Simulation summary

Calculations on a (1 1 0) slab of zinc-blende CdSe (12.9 Å thick) with DFT-PBEsol yield an E_surf of 0.3 J m-2.
Calculations on a (1 0 0) slab of scandium gold germanide (ScAuGe) (space group P4/nmm) (9.5 Å thick) with PET-OMAD-S (machine-learned potential) yield an E_surf of 0.9 J m-2.
Calculations on a (0 1 0) slab of vanadium titanium oxide (VTiO4) (space group Cmmm) (9.8 Å thick) with SevenNet-0 (machine-learned potential) yield an E_surf of 0.5 J m-2.
Calculations on a (11-20) slab of ordered Na1.5Li1.5Sb (space group P3m1) (10.1 Å thick) with PBE+D3 (remark: doubtful: it includes the strain energy of another functional's geometry) yield an E_surf of 0.5 J m-2.